Computed values

Crystal	Case	Method	Remark	Adsorption energy ΔE_ads of the unreacted species (more negative = more strongly bound) [eV]	Reaction energy from separated reactants to separated products [eV]	Reaction energy from separated reactants to separated products at the most favorable site found [eV]	Reaction energy ΔE_r (free reactants to adsorbed products, desorption excluded) [eV]	E_des of the gaseous product [eV]
α-cristobalite SiO₂(101) with a surface OCH₃ density of 4.9 nm⁻²	etch step (*O)3Si(OCH3) + HCl(g) → (*O)3SiCl + CH3OH(g) (HCl replacing OCH3), 1.63 nm² cell	r2SCAN+rVV10	not checked against measurements	-0.37	0.29	0.23	-0.12	0.42